{"compound": "short-circuited RuO₂(100)/Hf₀.₅Zr₀.₅O₂(001)/RuO₂(100) capacitor with a polar Pca2_1 film and O-terminated electrodes", "system": "8 cation planes thick, ordered alloy, rutile RuO2 strained to fit the film, abrupt single-domain model, polarization counted from cubic fluorite, with 1/2 N added for each outermost cation at its top interface, polarized away from the top interface, at the interface that the polarization points toward", "method": "r²SCAN+rVV10", "remark": "not checked against measurements; the film reconstructed here", "surface density of contacts between the film's O and the electrode's Ru [per nm²]": 7.6, "min. contact length (film O to electrode Ru) [angstrom]": 1.85, "mean contact distance d(O_film–Ru_electrode) [angstrom]": 2.01, "surface density of contacts between the film's Zr and the electrode's O [per nm²]": 6.3, "min. contact length (film Zr to electrode O) [angstrom]": 2.03, "mean contact distance d(Zr_film–O_electrode) [angstrom]": 2.19}
{"compound": "MFM capacitor at V = 0 (film: Pca21 ZrO₂ (111), both electrodes: Ru (0001))", "system": "6 cation planes thick, hcp Ru strained to fit the film, abrupt single-domain model, polarization counted from cubic fluorite, with 1/2 F added for each outermost cation at its top interface, polarized away from the top interface, at the interface that the polarization points away from", "method": "r²SCAN+rVV10", "remark": "not checked against measurements", "surface density of contacts between the film's O and the electrode's Ru [per nm²]": 13.1, "min. contact length (film O to electrode Ru) [angstrom]": 2.04, "mean contact distance d(O_film–Ru_electrode) [angstrom]": 2.11, "surface density of contacts between the film's F and the electrode's Ru [per nm²]": 2.2, "min. contact length (film F to electrode Ru) [angstrom]": 2.42, "mean contact distance d(F_film–Ru_electrode) [angstrom]": 2.42}
{"compound": "short-circuited Ru(0001)/HfO₂(001)/Ru(0001) capacitor with a monoclinic (P21/c) film", "system": "8 cation planes thick, clamped to the polar phase's lattice, twofold axis a along the polar phase's long axis, hcp Ru strained to fit the film, abrupt single-domain model, at the narrower of its two interfaces", "method": "r²SCAN+rVV10", "remark": "not checked against measurements; the electrode is strained by up to 6.4%", "surface density of contacts between the film's O and the electrode's Ru [per nm²]": 11.5, "min. contact length (film O to electrode Ru) [angstrom]": 2.12, "mean contact distance d(O_film–Ru_electrode) [angstrom]": 2.21, "surface density of contacts between the film's Hf and the electrode's Ru [per nm²]": 25.5, "min. contact length (film Hf to electrode Ru) [angstrom]": 2.87, "mean contact distance d(Hf_film–Ru_electrode) [angstrom]": 3.28}